Simulation summary

At the HSE06 level, a vacant O site adjacent to interstitial H in m-HfO$_2$ (charge -2, spin 1/2, on the O site with 4 Hf at a mean 2.20 Å, about C1 symmetry, nucleus: O with 4 Hf at 2.06 to 2.31 Å and 1 H at 2.21 Å, 4.02 Å from the atom with the most spin) shows a net p spin on the atom (in its PAW sphere) of 0.008 electrons.
At the HSE06 level, C at the Si position in low quartz (SiO$_2$) (charge -1, spin 1/2, about C1 symmetry, nucleus: O with 2 Si at 1.60 to 1.61 Å, 3.78 Å from the atom with the most spin) (remark: this charge is never the stable one) shows a net p spin on the atom (in its PAW sphere) of 0.002 electrons.